We ran r²SCAN + Boltzmann transport with a constant relaxation time on monoclinic TaS3 (P21/m, #11) (r2SCAN structure, axes b < a < c) (remark: this method missed its lab check on Hall coefficients for a constant mean free path; without dispersion, so weakly bound layers or chains may lie too far apart; a component's sign depends on the scattering that is assumed; so anisotropic that a polycrystal's value can lie far from the mean; numerically unsure, as it hardly conducts in one direction) and found that its ordinary ⟨R_H⟩ (295 K, B → 0, orientation average) is -20.9 ×10⁻¹⁰ m³/C. When an ordered monolayer of the thiol C2H6S (R-SH → RS* + ½ H2, R = ethyl) on clean Ru(0001) single-crystal surface (3.97 molecules per nm², 1 per cell) is calculated with BEEF-vdW on rev-vdW-DF2 geometries (remark: not checked against measurements), the grafting energy per molecule from the vapour onto the ungrafted surface (favourable when negative) is -1.83 eV and the work function of the bare surface is 5.23 eV. We ran ωB97M-V//ωB97X-D3(BJ) on the gas-phase ion-pair formation e⁻ + ZnH(NH2) → ZnH⁺ + NH2⁻ + e⁻ (remark: not checked against measurements) and found that its thermochemical threshold at 0 K is 10.78 eV. We ran DFT-HSE06 on a Fe_{Si} center in quartz (SiO2) (P3221, #154) (charge -1, spin 5/2, about C2 symmetry, nucleus: O with 2 Si at 1.60 to 1.62 Å, 4.34 Å from the atom with the most spin, mean of 2 alike) and found that its ¹⁷O A_iso is -0.88 MHz, its axial component of the ¹⁷O hyperfine tensor, (A∥ − A_iso)/2 is -0.20 MHz, its electric quadrupole interaction constant eQV_zz/h of O-17 is -5.24 MHz, its EFG asymmetry (V_xx − V_yy)/V_zz is 0.23, its net spin within the atom's Voronoi cell is 0.003 electrons and its local p-channel spin population (PAW-sphere projection) is 0.002 electrons.